Calculated properties

barium lead silver oxide BaPb2Ag3O6 (C2/m) by HSE06 -> theoretical energy gap 0.00 eV
cubic potassium manganese trichloride by rMGGAC -> maximum local spin moment 4.528 μ_B; vs measured: KMnCl3 (β, Pnma): ordered moment 3.78 μB (for Mn, spiral magnetic structure)